La6Mg23Sb (space group Fm-3m)
functional: r2SCAN
DOS(EF): 0.63 per eV per atom

Ba2Te3 (space group I4_1/amd, #141)
functional: r2SCAN+rVV10
DOS(EF): 0.65 per eV per atom

Rb2Hg2Bi (space group Immm, #71)
functional: r2SCAN+rVV10
DOS(EF): 0.30 per eV per atom

Ca2CoIr3Ga4 (space group P-4m2)
functional: r2SCAN
DOS(EF): 0.47 per eV per atom

Sc2MgCo9 (space group R-3m, #166)
functional: r2SCAN
DOS(EF): 0.78 per eV per atom

chalcopyrite TlCuSe2
functional: r2SCAN
DOS(EF): 0.026 per eV per atom

Nb3Zn (space group Pm-3m)
functional: r2SCAN
DOS(EF): 1.34 per eV per atom

BeAlB (space group F-43m)
functional: r2SCAN
DOS(EF): 0.013 per eV per atom

La3AuAl3Sn2 (space group P-62m, #189)
functional: r2SCAN
DOS(EF): 0.48 per eV per atom

BaSrMg2 (space group P4/mmm, #123)
functional: r2SCAN
DOS(EF): 0.79 per eV per atom

Mg2Ni3Si2 (space group Pmma, #51)
functional: r2SCAN
DOS(EF): 0.37 per eV per atom

C24H12Cl4N4O2S8 (space group P-1, #2)
functional: r2SCAN+rVV10
DOS(EF): 0.097 per eV per atom